## CH3 adsorbed on Si-terminated NbSi2(10-12) precovered with 7.8 CH3 per nm², 1.53 nm² cell
rev-vdW-DF2 results
remark: the surface itself rearranges; the layer rearranges into a higher form than its reference, and a lower one may exist; may include a further rebuilding of the surface
shortest C–Si bond length between adsorbate and surface: 1.91 Å
shortest C–Nb bond length between adsorbate and surface: 2.74 Å
shortest H–Nb bond length between adsorbate and surface: 2.10 Å
longest carbon-hydrogen bond length in the adsorbate: 1.14 Å

## adsorbed CH3 on tetragonal MoSi2(112) (Si termination, 16.9 F/nm² preadsorbed), 1.24 nm² cell
rev-vdW-DF2 results
remark: the surface itself rearranges; the layer rearranges into a higher form than its reference, and a lower one may exist; the layer has a lower arrangement that the search missed; may include a further rebuilding of the surface
shortest C–Si bond length between adsorbate and surface: 1.88 Å
longest carbon-hydrogen bond length in the adsorbate: 1.10 Å